Simulation summary

In2AlN3 (space group Cm, no. 8) by HSE06@PBE -> theoretical Eg (direct) 1.562 eV
Ti2V2Cu3 (space group P3m1) by PET-MAD-S 1.6 (machine-learned potential) -> shear modulus (VRH average) 78.77 GPa, E_Hill 199.3 GPa, c11 260.0 GPa, c12 92.44 GPa, c13 79.93 GPa, c33 249.6 GPa
CSe2 (carbon diselenide) (space group Pbcn, no. 60) by HSE06+BSE -> lowest direct exciton binding energy 1.996 eV
gamma′-tetracobalt nitride, at 12 GPa by PET-OMat-S (machine-learned potential) -> atomic volume 10 Å³ per atom